{"compound": "bare Co(0001) surface", "system": "3-hexyne adsorbed, 0.84 nm² periodic slab model", "method": "r2SCAN+rVV10", "shortest distance from the molecule's C to the surface's Co [Å]": 2.03, "relative lengthening of the adsorbate's most stretched C-C bond on adsorption [%]": 15, "Bader net charge of the adsorbate [e]": -0.76}